DFT results

BEEF-vdW against the same mixture gives RhCd [Pm-3m] (compare: mixture) a BEEF-vdW energy relative to the mixture of competing phases of 29 meV atom⁻¹.
BEEF-vdW against the same mixture gives Y4SiSb2Br [I4/mmm, no. 139] (compare: mixture) a BEEF-vdW energy relative to the mixture of competing phases of 66 meV atom⁻¹.
BEEF-vdW against the same mixture predicts that ZnLi4PF3 [Cmcm, no. 63] (compare: mixture) (remark: relaxed again to a b axis 13% longer than its try's) has a BEEF-vdW energy relative to the mixture of competing phases of 74 meV atom⁻¹.